First-principles data

## aqueous cleavage of the Si-O bond of Si-OH at a corner of the cube Si8O12, whose other corners bear H (a cluster model of SiO2) by HF, 3 added explicit waters, c(etchant) = 1 mol/L, along the associative path
LC-ωPBE-D3(BJ)/SMD//B3LYP-D4 results
remark: this method missed its lab check
Gibbs energy of the reactant complex relative to the separated reactants (25 °C): 20.3 kJ/mol
Gibbs energy of the intermediate relative to the separated reactants (adduct, 25 °C): 7.8 kJ/mol
Gibbs energy of the second transition state relative to the separated reactants (Si-O breaks, 25 °C): 52.1 kJ/mol
Gibbs energy of the product complex relative to the separated reactants (25 °C): 21.4 kJ/mol

## penetration of atomic carbon into the silicon-terminated (111) surface of C54-phase TiSi2, axes a < b < c, 1.5 C atoms/nm², from its most stable site on the surface to that up to 2.15 Å deep
RPBE on rescaled rev-vdW-DF2 geometries results
remark: not checked against measurements; the clean surface is partly reconstructed; a host atom moved far off its site
overall barrier (without zero-point energy): 1.47 eV

## slab of Ge(111) whose top-layer atoms are each capped with one H, etch step (*Ge)3GeH + HF(g) + NH3(g) → (*Ge)3GeF + H2(g) + NH3(g) (HF replacing H, with NH3 as the proton's relay), computational cell spanning 1.25 nm² in the surface plane
r²SCAN+rVV10 results
remark: its k-points omit Γ, so the gap may be too wide
highest occupied level of the slab (before the step, relative to vacuum): -4.69 eV
lowest unoccupied level of the slab (before the step, relative to vacuum): -3.20 eV
highest occupied level of the slab (after the step, with any gaseous product gone, relative to vacuum): -4.99 eV

## gaseous RuOF⁻, quintet, anion of: fluorooxoruthenium
PBE0-D3(BJ)//ωB97X-D3(BJ) results
remark: the singlet is spin-contaminated, so the true gap may differ much; a ground state's spin is unsure
electronic energy of the singlet relative to the quintet: 0.18 eV

## HBr + Ta(O)(OH)2(OTa(O)(OH)2) → Ta(O)Br(OH)2 + Ta(O)(OH)3 (in water), undissociated species, c = 1 mol/L, pure H2O as implicit solvent only
ωB97M-V/C-PCM//B3LYP-D4 results
remark: checked against only a few measurements
Gibbs energy of reaction at 25 °C: -8.7 kJ/mol

## isolated neutral Cr–Fe diatomic system, lowest-energy state found, with respect to the isolated atoms
scalar-relativistic r²SCAN results
remark: not checked against measurements
interaction energy (1.1 Å apart): 28.63 eV
interaction energy (1.2 Å apart): 14.91 eV
interaction energy (1.3 Å apart): 7.374 eV
interaction energy (1.4 Å apart): 3.514 eV
interaction energy (1.5 Å apart): 1.751 eV
interaction energy (1.6 Å apart): 1.105 eV

## RuI3 adsorbed on Ru/Si-terminated CsCl-type RuSi(110)
rev-vdW-DF2 results
remark: this method missed its lab check
adsorption energy (negative if bound): -5.49 eV
formation energy (against Ru(s), HI(g) and H2(g)): -3.80 eV

## the gas-phase dissociative ionization e⁻ + TiCl2(NMe2)2 → TiCl(NMe2)2 + Cl⁺ + 2 e⁻
ωB97M-V//ωB97X-D3(BJ) results
remark: not checked against measurements
thermochemical threshold energy at 0 K: 17.36 eV

## amorphous indium-gallium oxide (1:5 In:Ga), O atom (neighbours Ga at 1.83 Å (which has 4 O), Ga at 1.90 Å (4 O), Ga at 2.01 Å (4 O); 2.27 Å from the defect) at an O vacancy holding one H (charge +1; as H on metal; the missing O was bonded to 3 Ga; nearest metals Ga at 1.8 Å, Ga at 1.8 Å, Ga at 2.2 Å, Ga at 3.5 Å and Ga at 3.9 Å)
r2SCAN results
remark: not checked against measurements; a learned potential made the glass; without the cell's charged background, about 0.2 eV higher per unit of positive charge; with the core hole its sign may differ
initial-state O 1s binding-energy shift (relative to its element's mean in the defect-free film): 0.44 eV
initial-state O 1s binding-energy shift (relative to the same atom without the defect): 0.85 eV

## beta-silicon nitride, point defect C(i), μ_tot(q = 0) = 2 μB, μ_tot(q = -1) = 1 μB
r2SCAN results
remark: this method missed its lab check
transition level above valence band (0/-1): 1.83 eV
transition level below conduction band (0/-1): 3.16 eV

## SiH2N(CH3)2* → N(CH3)2* + SiH2* on Mo(111)
harmonic transition-state theory on r²SCAN+rVV10//rev-vdW-DF2 results
remark: the same calculation in rev-vdW-DF2 missed its lab check on barriers
log10 of the forward rate constant in s⁻¹ (200 °C): 6.6
log10 of the forward rate constant in s⁻¹ (300 °C): 7.9
log10 of the forward rate constant in s⁻¹ (400 °C): 8.8
log10 of the backward rate constant in s⁻¹ (300 °C, per site at unit coverages): 5.4

## the aqueous cleavage of the Si-O bond of Si(OSiH3)2(OH)-OSiH3 (a cluster model of SiO2) by HF2⁻, 3 further explicit waters, etchant at 1 mol/L, associative path
LC-ωPBE-D3(BJ)/SMD//B3LYP-D4 results
remark: this method missed its lab check; the change with temperature is unreliable
log10 of the Eyring rate per bond in s⁻¹ (80 °C, 1 mol/L of etchant): 3.0

## gas-phase dissociative ionization e⁻ + GeMeI → GeI⁺ + CH3 + 2 e⁻
ωB97M-V//ωB97X-D3(BJ) results
remark: not checked against measurements
thermochemical threshold energy at 0 K: 9.83 eV

## rhombohedral InGaZnO4 (R3m) with Ce substituting for 11.1% of the Ga (1.4×10²¹ dopants per cm³), periodically doped crystal, Ga and Zn segregated by layer, neutral dopants, cell held at the pristine r2SCAN size and shape, no spin-orbit interaction
r2SCAN results
remark: the same calculation in HSE06 missed its lab check; the band is ill-defined, so it's taken as rigid; dopant states pin the Fermi level, so the carrier count is an estimate
Fermi level above the valence band edge: 2.517 eV
rise of the absorption edge: 0.772 eV

## amorphous phase of In-Ga-Zn-O with 2:1:1 cation stoichiometry, O atom (neighbours In at 2.05 Å (which has 5 O), In at 2.06 Å (5 O), In at 2.17 Å (6 O); 2.97 Å from the defect) at an O vacancy (charge +1; the missing O was bonded to 3 In and 1 Ga; nearest metals In at 1.9 Å, Ga at 2.2 Å, In at 2.7 Å, In at 3.4 Å and In at 3.6 Å)
HSE06 on r²SCAN geometries results
remark: a learned potential made the glass; this form is never the stable one in HSE06
net s spin on the atom (in its PAW sphere): 0.008 electrons
net p spin on the atom (in its PAW sphere): 0.059 electrons

## gaseous BBr3(CO)⁻, doublet, anion of: tribromo(carbonyl)boron
ωB97X-D3(BJ) results
largest Br-B-C angle: 112 degrees